{"formula": "In4Rh2Hf5", "sg": "No. 55", "case": "r2SCAN structure, axes c < a < b", "xc": "LAK + Boltzmann transport with a constant mean free path", "remark": "not checked against measurements", "Δρ_⊥/ρ_0 (orbital, averaged over three axes, Bλ = 100 T·nm) [%]": 4.3, "Δρ_⊥/ρ_0 (orbital, averaged over three axes, Bλ = 1000 T·nm) [%]": 99, "relative resistivity change from orbital motion in a longitudinal magnetic field, averaged over three axes at Bℓ = 100 T nm [%]": 1.4, "relative resistivity change from orbital motion in a longitudinal magnetic field, averaged over three axes at Bℓ = 1000 T nm [%]": 17}
{"formula": "missing O atom with H added, near the boundary of amorphous HfO2 on amorphous In2O3", "case": "0.6 Å into the amorphous In2O3 from interface 1", "xc": "hybrid DFT (HSE06)", "remark": "one site in one model; the passivant doesn't stay bonded at the defect; not checked against measurements", "binding energy with respect to atomic H (positive = exothermic binding), q = +1 → +1 [eV]": 4.17}
{"formula": "gas-phase reaction Ga(tBu)Cl2 → GaHCl2 + Me2C=CH2", "xc": "transition-state theory on CCSD(T)//PBE0-D3(BJ)", "remark": "not checked against measurements", "lg(k∞/s⁻¹) at T = 200 °C": -9.5, "lg(k∞/s⁻¹) at T = 300 °C": -5.6, "lg(k∞/s⁻¹) at T = 400 °C": -2.9}
{"formula": "Cu4SrAs2", "sg": "No. 166", "case": "r2SCAN structure", "xc": "LAK + Boltzmann transport with a constant relaxation time", "remark": "the same calculation in r2SCAN missed its lab check on Hall coefficients for a constant mean free path", "weak-field ordinary Hall coefficient at 295 K with the magnetic field along the a axis [×10⁻¹⁰ m³/C]": -9.88, "initial slope dρ_H/dB of the ordinary Hall resistivity at 295 K for B ∥ c (negative if electron-like) [×10⁻¹⁰ m³/C]": 16.0, "direction-averaged ordinary low-field Hall coefficient R_H at 295 K (negative for electrons) [×10⁻¹⁰ m³/C]": -1.25}